First-principles data

According to r2SCAN+rVV10, copper(111)/Cr$_{3}$C(010) has an interface separation energy of 4.38 J m-2, a shortest film–substrate distance of 2.40 Å and a contact potential V$_{c}$ of 0.06 eV. At the r2SCAN+rVV10 level, lithium niobite (0001)/tellurium dioxide (101) shows an interface separation energy of 1.34 J m-2, a shortest film–substrate distance of 1.83 Å and an interfacial dipole of -1.86 eV. At the r2SCAN+rVV10 level, Fm-3m NdTe(100) on F-43m GaSb(110) (remark: this method failed a lab check: work of separation) shows an interface separation energy of 0.86 J m-2. At the r2SCAN+rVV10 level, Pnnm FeP2(101) on Amm2 BaTiO3(100) shows an interface separation energy of 1.85 J m-2, a shortest film–substrate distance of 1.69 Å and an interfacial dipole of 0.28 eV.